First-principles data

At the r2SCAN level, tetragonal WMoO<sub>6</sub> (#103) (under biaxial strain of -1% in the (100) plane) (remark: without LO-TO splitting) shows a top zone-centre optical mode of 1059 cm⁻¹.
At the SevenNet-l3i5 (machine-learned potential) level, orthorhombic scandium tantalate (#36) (under biaxial strain of +3% in the (001) plane) shows a cell volume per atom of 13.7 Å^3/atom.
At the PBEsol level, hexagonal Sr<sub>3</sub>ReH<sub>7</sub> (#194) (uniaxial [0001] strain of -1.5%) (remark: doubtful) shows a harmonic mean of the directional hole effective masses of 2.168 m_0.
According to PBE+D3(BJ), trigonal Mo<sub>2</sub>Se<sub>3</sub>Te (#156) has an a of 3.331 Å, a unit cell dimension c of 12.96 Å, a ρ of 7.416 g/cc, a mean nearest-neighbor separation of 2.562 Å, a shortest Mo–X distance (X in the first shell) of 2.528 Å and a distance from molybdenum to the furthest atom in its first coordination sphere of 2.703 Å.
At the GFN1-xTB (tight binding) level, Pb4SSeTe2 (Pmm2) (ε_biax = +1.6% in the (010) plane) shows a cell volume per atom of 28.2 Å^3/atom.
According to PBEsol+D3(BJ), tetragonal AgCu<sub>11</sub>Al<sub>4</sub> (#115) (under 6 GPa) has a calculated E<sub>g</sub> of 0.00 eV.
At the MEAM (force field) level, orthorhombic MnFeNi<sub>2</sub> (#47) (under biaxial strain of -1.5% in the (010) plane) shows a strain energy per atom of 3.509 meV/atom and a ⟨σ<sub>∥</sub>⟩ (tension positive) of -3.264 GPa.
At the HSE06@PBE level, monoclinic molybdenum dibromide dioxide (#9) (shear strain of +4.5% between the [001] and [010] directions) shows a calculated E<sub>g</sub> of 2.31 eV.